Simulation summary

1. TiCu [P4/mmm], (110) surface, 5.6 Å film: PET-MAD-S 1.6 (machine-learned potential) surface energy per unit area 1.95 J/m2
2. AlPO4 (001) [P21], 9.0 Å film: r2SCAN (remark: doubtful: it includes the strain energy of another functional's geometry) surface energy per unit area 1.03 J/m2
3. Ni2TlS2 [I4/mmm], (101) surface, 7.1 Å film: LDA surface energy per unit area 0.66 J/m2
4. InAlSb2 (11-20) [R3m], 4.5 Å film: PBEsol surface energy per unit area 0.44 J/m2
5. MoO2 (001) [Fd-3m], 8.1 Å film: PBEsol surface energy per unit area 0.03 J/m2
6. PdNi [R-3m], (10-10) surface, 5.4 Å film: EAM (force field) surface energy per unit area 1.72 J/m2
7. MgCu3 (11-20) [R-3m], 8.1 Å film: PET-OMAD-S (machine-learned potential) surface energy per unit area 1.11 J/m2
8. PtPdGeSi (100) [Pmn21], 7.2 Å film: PBEsol (remark: doubtful: it includes the strain energy of another functional's geometry) surface energy per unit area 1.46 J/m2
9. NiSbS (001) [P213], 5.9 Å film: PET-OMat-S (machine-learned potential) surface energy per unit area 0.41 J/m2
10. Ni3Al4 (001) [C2/m], 9.1 Å film: PBE surface energy per unit area 1.39 J/m2
11. ScAlN2 (001) [I41/amd], 6.3 Å film: PBE (remark: doubtful: it includes the strain energy of another functional's geometry) surface energy per unit area 1.38 J/m2
12. baddeleyite (ZrO2), (001) surface plane, 7.8 Å film: revPBE (remark: doubtful: it includes the strain energy of another functional's geometry) surface energy per unit area 0.91 J/m2; vs expt.: ZrO2 (monoclinic, P21/c): mean surface energy 3.4 J/m² (surface enthalpy, anhydrous surface, averaged over facets, calorimetry on nanoparticles)
13. NiAs-type ZrTe (11-20) [P63/mmc], 7.4 Å film: PBEsol surface energy per unit area 1.04 J/m2
14. TiVGe2 [Imm2], (100) surface, 9.5 Å film: PET-MAD-S 1.6 (machine-learned potential) surface energy per unit area 1.76 J/m2
15. ScInN2 [P4/mmm], (110) surface, 9.1 Å film: rev-vdW-DF2 (remark: doubtful: it includes the strain energy of another functional's geometry) surface energy per unit area 1.14 J/m2
16. Co5Ge2Si3 (101) [P4/mmm], 10.8 Å film: PBEsol surface energy per unit area 1.54 J/m2
17. Cd3SSeTe (11-20) [P3m1], 6.6 Å film: PBE+D3(BJ) (remark: doubtful: it includes the strain energy of another functional's geometry) surface energy per unit area 0.49 J/m2
18. Cd3S2Se (010) [Imm2], 12.6 Å film: SCAN (remark: doubtful: it includes the strain energy of another functional's geometry) surface energy per unit area 0.46 J/m2
19. zinc-blende ZnS (110), 15.4 Å film: PBE surface energy per unit area 0.42 J/m2
20. MoGeSi (110) [I4mm], 9.3 Å film: PET-OMat-S (machine-learned potential) surface energy per unit area 1.69 J/m2
21. MoCrAl [I4mm], (110) surface, 8.7 Å film: MACE-MPA-0 (machine-learned potential) surface energy per unit area 2.07 J/m2
22. Mg3P2 (111) [Pn-3m], 6.9 Å film: PBEsol surface energy per unit area 0.47 J/m2
23. Ta2NbSi6 (001) [C222], 6.6 Å film: vdW-DF-C09 (remark: doubtful: it includes the strain energy of another functional's geometry) surface energy per unit area 2.85 J/m2
24. Cu [Fm-3m], (001) surface, 3.6 Å film: PBEsol surface energy per unit area 1.83 J/m2; vs expt.: Cu (Fm-3m): mean surface energy 1.65 J/m²